First-principles data

Crystal & Symmetry & Theory & Result \\
\hline
Ga7Sb3As4 & R3m, rhombohedral & MACE-MPA-0 (machine-learned potential) & polycrystalline shear modulus in the Voigt-Reuss-Hill approximation 25.83 GPa; E_Hill 66.39 GPa; elastic constant C11 91.17 GPa; elastic constant C12 32.43 GPa; elastic constant C13 27.38 GPa; elastic constant C33 107.5 GPa \\
Si4Ge7C5 & Pm, monoclinic & PET-OMat-S (machine-learned potential) & polycrystalline shear modulus in the Voigt-Reuss-Hill approximation 38.59 GPa; E_Hill 96.91 GPa; Hill-averaged Poisson ratio 0.256; isotropic aggregate V_P 5.197 km s⁻¹; polycrystalline transverse sound velocity 2.978 km s⁻¹; θ_D^el 389.0 K \\
Mg2GaBiO6 & R3 & vdW-DF2 & polycrystalline shear modulus in the Voigt-Reuss-Hill approximation 68.96 GPa; E_Hill 175.5 GPa; elastic constant C11 239.0 GPa; elastic constant C12 92.22 GPa; elastic constant C13 70.72 GPa \\
Ta3Mo2Rh & P4/mmm, tetragonal & SevenNet-l3i5 (machine-learned potential) & polycrystalline shear modulus in the Voigt-Reuss-Hill approximation 43.33 GPa; E_Hill 122.5 GPa; elastic constant C11 274.5 GPa; elastic constant C12 212.4 GPa; elastic constant C13 216.9 GPa; elastic constant C33 274.8 GPa \\